DFT results

Compound; Space group; System; expt.; Functional; Remark; Result
Ac4Se3STe2; Cm, monoclinic; +0.5% [010] uniaxial strain; -; PET-MAD-S 1.6 (machine-learned potential); -; "energy relative to the unstrained cell 0.232 meV/atom; uniaxial stress, positive in tension 0.253 GPa"
Zr3Si; I4/mmm, tetragonal; -; Zr3Si (P42/n): formation enthalpy = -52 kcal/mol (single crystal, 298.15 K); SevenNet-0 (machine-learned potential); -; formation energy -0.3 eV/atom
W4Zn3CdO16; P2, monoclinic; -; -; r2SCAN; -; volume 11 Å³/atom
AlGa4N5; I-4, tetragonal; -; -; r2SCAN; -; formation energy -0.8 eV/atom
Hg2PbMgS4; I-42m, tetragonal; -; -; PET-OMAD-S (machine-learned potential); -; "shear modulus (Hill average) 6.98 GPa; Young's modulus (Hill average) 20.05 GPa; elastic constant C11 63.25 GPa; elastic constant C12 51.40 GPa; elastic constant C13 46.09 GPa; elastic constant C33 55.41 GPa"
InSc2Zn; Cmcm, orthorhombic; -; -; r2SCAN; doubtful: the cells may differ in a second way, such as a distortion that only some of them made, so their differences needn't come from the stated change; "electron-phonon coupling constant λ 0.213; electrons' mean free path at 300 K 6.338 nm"
AgMnSc2C; P4/mmm, tetragonal; [001] axis strained by +1.5%, remaining dimensions unchanged; -; HSE06; -; magnetic moment 0.0 μB/atom
GeSnC3; R-3m, rhombohedral; -; -; r2SCAN+rVV10; -; volume 13 Å³/atom
In2SrBa; P4/mmm, tetragonal; -; -; PBEsol; -; formation energy -0.4 eV/atom
HfSe2Cl2; P-1, triclinic; -; -; optB88-vdW; -; computed band gap 1.4 eV
Al4In3P4As3; R3m, rhombohedral; under 1 GPa; -; DD-r2SCANH; -; computed smallest direct gap 2.057 eV
WMoTiC3; P-6; -; -; BLYP; doubtful: it includes the strain energy of another functional's geometry; formation energy -0.2 eV/atom